Simulation summary

DFT-PBE run on RbLiCuBr₄ [I-4m2] finished: electronic density of states near the Fermi level (within about 0.2 eV) = 0.402 states/eV per atom